DFT results

We ran r2SCAN meta-GGA on C at the Mo(110)/TiN(001) coincidence interface (ground-state solute site, one solute per 0.84 nm² of interface, lattice-matched at 12:10 surface cells with a 26.2° twist, TiN strained by -1.9% and -4.1%) (remark: an idealized interface, with no sites tried inside the TiN) and found that its shortest C-Mo distance from the solute is 2.09 Å, its shortest C-Ti distance from the solute is 2.19 Å, its Bader charge of the C solute is -1.59 e and its Voronoi volume of the C solute is 10.6 Å³.